Simulation summary

When a surface O atom (bonded to 2 Hf, and to Si of the adsorbate; 0.6 Å below the adsorbate-free surface's top heavy atom) beside reacted SiI4 (split into I3Si (on Hf and O) and I (on Hf)) on hydroxylated monoclinic HfO2(-111), with 2.3 terminal OH and 2.3 bridging OH per nm² (coverage 0.76 per nm²) is calculated with r2SCAN+rVV10 (remark: other products may be lower), the shortest bond length O-Hf is 2.20 Å, the longest bond length O-Hf is 2.26 Å and the bond length O-Si (to the adsorbate) is 1.60 Å.